Simulation summary

Calculations on ordered Zr0.25Hf0.75Si (Pmmm) with PBEsol yield a D(E) averaged from about 0.2 eV below to about 0.2 eV above EF of 0.440 states/eV per atom.

Calculations on SSeTi (P63mc) (lattice parameters set to MoSSe values) with PBE+D3(BJ) yield a D(E) averaged from about 0.2 eV below to about 0.2 eV above EF of 0.397 states/eV per atom.

Calculations on elemental ruthenium with r2SCAN yield a D(E) averaged from about 0.2 eV below to about 0.2 eV above EF of 0.786 states/eV per atom and a ⟨vF⟩ of 6.682 10⁵ m/s.

With LDA, we obtain for C15 Cr2Nb (Fd-3m) a D(E) averaged from about 0.2 eV below to about 0.2 eV above EF of 1.118 states/eV per atom.

Calculations on theta-tantalum(III) nitride (P-6m2) (9 GPa) with PBEsol yield a D(E) averaged from about 0.2 eV below to about 0.2 eV above EF of 0.035 states/eV per atom.

Calculations on N3Nb2Ta (P-6m2) (biaxial ε∥ = -1.5%, (0001) plane) with r2SCAN yield a D(E) averaged from about 0.2 eV below to about 0.2 eV above EF of 0.060 states/eV per atom, a total energy per atom referenced to zero strain of 12.78 meV per atom and an average in-plane stress (tensile positive) of -12.56 GPa.

Calculations on FeNbSe4 (P-6m2) with r2SCAN yield a D(E) averaged from about 0.2 eV below to about 0.2 eV above EF of 0.591 states/eV per atom, a spin polarization around the Fermi energy of 8.92 % and a largest single-site spin moment (m_max) of 2.476 μ_B.

With WC, we obtain for LiNaNbO2 (P3m1) (10 GPa) a D(E) averaged from about 0.2 eV below to about 0.2 eV above EF of 0.325 states/eV per atom.

With PBE, we obtain for Na2TiMoO6 (P4/mmm) (remark: doubtful) a D(E) averaged from about 0.2 eV below to about 0.2 eV above EF of 0.082 states/eV per atom.

With PBE, we obtain for Ti3CN2 (P-3m1) (+1.6% biaxial strain in the (0001) plane) a D(E) averaged from about 0.2 eV below to about 0.2 eV above EF of 0.405 states/eV per atom, a total energy per atom referenced to zero strain of 8.289 meV per atom and an average in-plane stress (tensile positive) of 8.586 GPa.

With PBEsol, we obtain for Pt2Ru (Immm) a D(E) averaged from about 0.2 eV below to about 0.2 eV above EF of 1.608 states/eV per atom and a ⟨vF⟩ of 3.340 10⁵ m/s.

With PBE, we obtain for Co5Ru (Amm2) (biaxial ε∥ = -1.5%, (100) plane) a D(E) averaged from about 0.2 eV below to about 0.2 eV above EF of 1.139 states/eV per atom, a spin polarization around the Fermi energy of -13.35 % and a largest single-site spin moment (m_max) of 1.653 μ_B.